Simulation summary

Task: estimate the r²SCAN result for Ga_Al near the a-Al₂O₃/a-InGaZnO₄ interface (interface 1, depth 0.3 Å into a-InGaZnO₄, 5 oxygen neighbors) (remark: one site in one model; shallow levels aren't counted).
Answer: Fermi-level-independent charge state in the band gap of amorphous InGaZnO₄ 0.00 e

Q: What does HSE06 give for near-interface W_Ga in a-SiO₂/a-InGaZnO₄ (model 2) (a-InGaZnO₄ side of interface 1, d = 4.0 Å) (remark: one site in one model; shallow levels aren't counted; includes a wider rearrangement of the stack)?
A: The Fermi-level-independent charge state in the band gap of amorphous InGaZnO₄ is 3 e.

Q: What does r²SCAN give for hydrogen interstitial close to the amorphous HfO₂/amorphous InGaZnO₄ interface (5.8 Å from interface 2 in a-InGaZnO₄, bonded to 1 O for q = +1 and to 1 O for q = -1) (remark: one site in one model; shallow levels aren't counted)?
A: The Fermi-level-independent charge state in the band gap of amorphous InGaZnO₄ is 1 e.